Simulation summary

* Ca-Ir-Sn compound CaIrSn2 (Cmcm): r2SCAN meta-GGA rms displacement along one axis at 0 K (Ca) 0.053 Å, rms displacement along one axis at 0 K (Ir) 0.031 Å, rms displacement along one axis at 0 K (Sn) 0.036 Å
* strontium lanthanum gallate (I4mm): r2SCAN meta-GGA rms displacement along one axis at 0 K (Sr) 0.038 Å, rms displacement along one axis at 0 K (La) 0.034 Å, rms displacement along one axis at 0 K (Ga) 0.036 Å, rms displacement along one axis at 0 K (O) 0.060 Å
* Zn2GeSiP4 (I-4): r2SCAN meta-GGA rms displacement along one axis at 0 K (Zn) 0.045 Å, rms displacement along one axis at 0 K (Ge) 0.039 Å, rms displacement along one axis at 0 K (Si) 0.047 Å, rms displacement along one axis at 0 K (P) 0.047 Å
* AlVO3 (P21/m): r2SCAN+U rms displacement along one axis at 0 K (Al) 0.043 Å, rms displacement along one axis at 0 K (V) 0.037 Å, rms displacement along one axis at 0 K (O) 0.051 Å
* langasite Ba3Co3(TeO6)(PO4)2: r2SCAN+U rms displacement along one axis at 0 K (Ba) 0.038 Å, rms displacement along one axis at 0 K (Co) 0.044 Å, rms displacement along one axis at 0 K (P) 0.042 Å, rms displacement along one axis at 0 K (Te) 0.032 Å, rms displacement along one axis at 0 K (O) 0.062 Å
* YGaTeO6 (P-31c): r2SCAN meta-GGA rms displacement along one axis at 0 K (Y) 0.036 Å, rms displacement along one axis at 0 K (Ga) 0.036 Å, rms displacement along one axis at 0 K (Te) 0.028 Å, rms displacement along one axis at 0 K (O) 0.053 Å
* Ca2Bi2Se5 (P-3m1): r2SCAN+rVV10 rms displacement along one axis at 0 K (Ca) 0.051 Å, rms displacement along one axis at 0 K (Bi) 0.037 Å, rms displacement along one axis at 0 K (Se) 0.044 Å
* MnIn(BO3)2 (P-1): r2SCAN+U rms displacement along one axis at 0 K (Mn) 0.037 Å, rms displacement along one axis at 0 K (In) 0.033 Å, rms displacement along one axis at 0 K (B) 0.051 Å, rms displacement along one axis at 0 K (O) 0.054 Å
* CdO (F-43m): r2SCAN meta-GGA rms displacement along one axis at 0 K (Cd) 0.042 Å, rms displacement along one axis at 0 K (O) 0.059 Å
* iron zirconium telluride FeZrTe (F-43m): r2SCAN meta-GGA rms displacement along one axis at 0 K (Fe) 0.038 Å, rms displacement along one axis at 0 K (Zr) 0.034 Å, rms displacement along one axis at 0 K (Te) 0.031 Å
* cadmium zinc sulfide CdZnS2 (I-42d): r2SCAN meta-GGA rms displacement along one axis at 0 K (Cd) 0.045 Å, rms displacement along one axis at 0 K (Zn) 0.048 Å, rms displacement along one axis at 0 K (S) 0.051 Å
* Tl2Mn(H2P2O7)2·2H2O (P-1): r2SCAN+U rms displacement along one axis at 0 K (Tl) 0.049 Å, rms displacement along one axis at 0 K (Mn) 0.049 Å, rms displacement along one axis at 0 K (H) 0.132 Å, rms displacement along one axis at 0 K (P) 0.048 Å, rms displacement along one axis at 0 K (O) 0.070 Å
* Sr2Cu(PO4)2 (C2/m): r2SCAN meta-GGA rms displacement along one axis at 0 K (Sr) 0.041 Å, rms displacement along one axis at 0 K (Cu) 0.041 Å, rms displacement along one axis at 0 K (P) 0.042 Å, rms displacement along one axis at 0 K (O) 0.060 Å
* potassium europium fluoride K2EuF6 (Immm): r2SCAN meta-GGA rms displacement along one axis at 0 K (K) 0.058 Å, rms displacement along one axis at 0 K (Eu) 0.034 Å, rms displacement along one axis at 0 K (F) 0.068 Å
* neodymium niobium oxide Nd3NbO7 (Pnma): r2SCAN meta-GGA rms displacement along one axis at 0 K (Nd) 0.033 Å, rms displacement along one axis at 0 K (Nb) 0.032 Å, rms displacement along one axis at 0 K (O) 0.059 Å
* zirconium tin oxide ZrSnO4 (Cmmm): r2SCAN meta-GGA rms displacement along one axis at 0 K (Zr) 0.033 Å, rms displacement along one axis at 0 K (Sn) 0.030 Å, rms displacement along one axis at 0 K (O) 0.054 Å
* SrPbGeO4 (P212121): r2SCAN meta-GGA rms displacement along one axis at 0 K (Sr) 0.040 Å, rms displacement along one axis at 0 K (Pb) 0.036 Å, rms displacement along one axis at 0 K (Ge) 0.036 Å, rms displacement along one axis at 0 K (O) 0.063 Å
* BaO3 (Aea2): r2SCAN meta-GGA rms displacement along one axis at 0 K (Ba) 0.040 Å, rms displacement along one axis at 0 K (O) 0.070 Å
* LuZnPO (R-3m): r2SCAN meta-GGA rms displacement along one axis at 0 K (Lu) 0.031 Å, rms displacement along one axis at 0 K (Zn) 0.046 Å, rms displacement along one axis at 0 K (P) 0.047 Å, rms displacement along one axis at 0 K (O) 0.055 Å
* strontium lanthanum telluride SrLa2Te4 (I-42d): r2SCAN+rVV10 rms displacement along one axis at 0 K (Sr) 0.046 Å, rms displacement along one axis at 0 K (La) 0.039 Å, rms displacement along one axis at 0 K (Te) 0.039 Å
* manganese indium molybdenum fluoride MnInMoF6 (P-31c): r2SCAN+U rms displacement along one axis at 0 K (Mn) 0.052 Å, rms displacement along one axis at 0 K (In) 0.056 Å, rms displacement along one axis at 0 K (Mo) 0.044 Å, rms displacement along one axis at 0 K (F) 0.074 Å
* alpha-divanadium carbide: r2SCAN meta-GGA rms displacement along one axis at 0 K (V) 0.037 Å, rms displacement along one axis at 0 K (C) 0.050 Å
* MgMnB2O5 (P-1): r2SCAN+U rms displacement along one axis at 0 K (Mg) 0.050 Å, rms displacement along one axis at 0 K (Mn) 0.044 Å, rms displacement along one axis at 0 K (B) 0.052 Å, rms displacement along one axis at 0 K (O) 0.057 Å
* barium lutetium oxide Ba2Lu2O5 (Ima2): r2SCAN meta-GGA rms displacement along one axis at 0 K (Ba) 0.037 Å, rms displacement along one axis at 0 K (Lu) 0.031 Å, rms displacement along one axis at 0 K (O) 0.063 Å
* barium gallium aluminum sulfide BaGaAlS4 (P4/nbm): r2SCAN+rVV10 rms displacement along one axis at 0 K (Ba) 0.042 Å, rms displacement along one axis at 0 K (Ga) 0.045 Å, rms displacement along one axis at 0 K (Al) 0.052 Å, rms displacement along one axis at 0 K (S) 0.054 Å
* NaTbP2S6 (P-1): r2SCAN meta-GGA rms displacement along one axis at 0 K (Na) 0.089 Å, rms displacement along one axis at 0 K (Tb) 0.038 Å, rms displacement along one axis at 0 K (P) 0.047 Å, rms displacement along one axis at 0 K (S) 0.057 Å
* gallium chromium tin oxide GaCrSnO6 (P42nm): r2SCAN+U rms displacement along one axis at 0 K (Ga) 0.038 Å, rms displacement along one axis at 0 K (Cr) 0.037 Å, rms displacement along one axis at 0 K (Sn) 0.031 Å, rms displacement along one axis at 0 K (O) 0.053 Å
* MgCu4Sn-type PrMgNi4: r2SCAN meta-GGA rms displacement along one axis at 0 K (Pr) 0.034 Å, rms displacement along one axis at 0 K (Mg) 0.059 Å, rms displacement along one axis at 0 K (Ni) 0.043 Å
* lithium chromate(V) (P212121): r2SCAN+U rms displacement along one axis at 0 K (Li) 0.083 Å, rms displacement along one axis at 0 K (Cr) 0.040 Å, rms displacement along one axis at 0 K (O) 0.061 Å
* Mo-Al compound MoAl4 (Cm): r2SCAN meta-GGA rms displacement along one axis at 0 K (Mo) 0.031 Å, rms displacement along one axis at 0 K (Al) 0.053 Å
* cubic potassium hexafluoromanganate: r2SCAN+U rms displacement along one axis at 0 K (K) 0.065 Å, rms displacement along one axis at 0 K (Mn) 0.045 Å, rms displacement along one axis at 0 K (F) 0.074 Å
* Ba2PbB6O12 (R-3c): r2SCAN meta-GGA rms displacement along one axis at 0 K (Ba) 0.040 Å, rms displacement along one axis at 0 K (Pb) 0.036 Å, rms displacement along one axis at 0 K (B) 0.059 Å, rms displacement along one axis at 0 K (O) 0.066 Å